Simulation summary

VReS₂Te₂ (space group P-6m2) (under biaxial strain of +3% in the (0001) plane) was studied in PBE+D3(BJ), where its DOS near EF (about ±0.2 eV) equals 0.660 states/eV per atom, its total energy per atom referenced to zero strain equals 18.18 meV atom⁻¹ and its mean in-plane stress (negative in compression) equals 4.482 GPa.